{"compound": "La5Ru2Pd", "space_group": "I4/mcm", "method": "r²SCAN", "remark": "elastically unstable", "density [g/cm³]": 7.72}
{"compound": "triniobium octabromide", "space_group": "R-3m", "method": "r2SCAN+rVV10 shifted to the HSE06 gap", "refractive index at long wavelengths": 2.79, "electronic permittivity": 7.78, "refractive index at 589 nm": 2.27, "birefringence at long wavelengths": 0.159, "birefringence at 589 nm": 0.331, "onset of direct absorption at 1 per μm [eV]": 1.26}
{"compound": "Na4SmTm3Te8", "space_group": "R-3m", "method": "r2SCAN+rVV10", "nearest neighbours (Tm–Te) [Å]": 3.05, "nearest neighbours (Sm–Te) [Å]": 3.11, "nearest neighbours (Na–Te) [Å]": 3.16}
{"compound": "Tl2CaPtO6", "space_group": "P21/c", "method": "r²SCAN", "field gradient Vzz (Tl) [×10²¹ V/m²]": -21.4, "field gradient's asymmetry (Tl)": 0.69, "field gradient Vzz (Ca) [×10²¹ V/m²]": 3.68, "field gradient's asymmetry (Ca)": 0.85, "quadrupole coupling size (Ca) [MHz]": 3.63, "highest NQR line (Ca) [MHz]": 0.718}
{"compound": "ErCoIn5", "space_group": "P4/mmm", "method": "r²SCAN", "nearest neighbours (Co–In) [Å]": 2.68, "nearest neighbours (Er–In) [Å]": 3.20}
{"compound": "NaAgMoBr6", "space_group": "P-31c", "method": "r2SCAN+U+rVV10", "mean Bader basin volume (Na) [Å³]": 9.0, "mean Bader basin volume (Ag) [Å³]": 20.2, "mean Bader basin volume (Mo) [Å³]": 14.0, "mean Bader basin volume (Br) [Å³]": 34.4}
{"compound": "CsLiInBr3", "space_group": "P21/m", "method": "HSE06", "theoretical band gap [eV]": 3.67}
{"compound": "CsK2CdH5", "space_group": "I4/mcm", "method": "r²SCAN", "quadrupole coupling size (K) [MHz]": 2.05, "highest NQR line (K) [MHz]": 1.06, "field gradient Vzz (Cd) [×10²¹ V/m²]": -4.16, "field gradient's asymmetry (Cd)": 0.00}
{"compound": "Nb4C2BiS", "space_group": "P-6m2", "method": "r²SCAN", "field gradient Vzz (C) [×10²¹ V/m²]": 0.45, "field gradient's asymmetry (C)": 0.00, "field gradient Vzz (Bi) [×10²¹ V/m²]": -42.3, "field gradient's asymmetry (Bi)": 0.00, "quadrupole coupling size (Bi) [MHz]": 432, "highest NQR line (Bi) [MHz]": 71.9}
{"compound": "FrMgNiF6", "space_group": "Imma", "method": "r2SCAN+U", "largest spin moment within a sphere [μB]": 0.90, "best other order less best altermagnet [meV per magnetic atom]": -0.7}
{"compound": "orthorhombic lithium vanadyl phosphate", "method": "r2SCAN+U", "electron density of states mass [m_e]": 3.4, "effective density of conduction states at 300 K [per cm³]": 1.6e+20, "distance to the next conduction band of its spin [eV]": 0.13, "hole mass [m_e]": 27, "hole density of states mass [m_e]": 23, "effective density of valence states at 300 K [per cm³]": 2.9e+21}
{"compound": "AuAl5S8", "space_group": "F-43m", "method": "r²SCAN", "energy above hull [meV/atom]": 51, "cohesive energy [eV/atom]": 4.30, "density [g/cm³]": 3.79, "formation energy with spin-orbit coupling [eV/atom]": -1.083}